Calculated properties

the Σ17 (334)[1-10] symmetric tilt grain boundary in CsCl-type NiAl by RPBE (remark: not checked against measurements; the cut leaves faces that lie above the crystal's plain ones) -> work of separation 2.91 J/m²
Mo-terminated A15 Mo3Si(001) / 2.8 O atoms per nm² / Mo2Si-terminated A15 Mo3Si(001) junction, sequence from the lowest layer up, close-packed atomic rows parallel to each other by RPBE (remark: the same calculation in r2SCAN missed its lab check; an idealized interface) -> work of separation (at the weakest cut) 3.09 J/m²
(201)-twin boundary in the C54 form of TiSi<sub>2</sub>, a < b < c by DFT (PBEsol) (remark: not checked against measurements) -> work of separation 3.07 J/m²
(42-63) twin boundary in hcp Ru by r2SCAN meta-GGA (remark: not checked against measurements) -> work of separation 5.01 J/m²
L12 Al<sub>3</sub>Sc(111)/L12 Al<sub>3</sub>Sc(111) interface with 11.5 × 10¹⁴ F atoms/cm², written from bottom to top, close-packed rows parallel, upper lead a twin of the lower by DFT (PBEsol) (remark: the same calculation in r2SCAN missed its lab check; an idealized interface; the parted faces rebuild; a lower structure may exist) -> work of separation (at the weakest cut) 0.90 J/m²
the Σ27 (115)[1-10] symmetric tilt grain boundary in fluorite NiSi2 by DFT (PBEsol) (remark: not checked against measurements) -> work of separation 2.77 J/m²
Σ27 (115)[1-10] symmetric tilt grain boundary in bcc W by DFT (PBEsol) (remark: not checked against measurements) -> work of separation 5.52 J/m²
Σ29 (520)[001] symmetric tilt grain boundary in diamond-cubic Si by HSE06 hybrid DFT (remark: not checked against measurements) -> work of separation 2.71 J/m²